First-principles data

Calculations on the point defect $\mathrm{V_{S}}$ in Rb$_3$Ac$_2$BiS$_6$ in C2/m (8j, frac. coords. 0.23 0.34 0.71) with r2SCAN+rVV10 with HSE06 band edges yield a zero-phonon line for electron capture in charge state +2 of 1.93 eV, a relaxation energy E$_{rel}$ (electron capture, initial charge +2) of 0.64 eV, an average phonon energy ⟨ħω⟩ for electron trapping at a defect of charge +2 of 21 meV, a lower bound on the electron–phonon coupling strength (Huang–Rhys S) for electron capture at defect charge +2 of 30.8, a classical NMP barrier (e⁻ capture, initial charge state +2) of 0.65 eV and a photoluminescence peak energy for radiative recombination of a conduction-band electron with the defect in charge state +2 of 1.29 eV.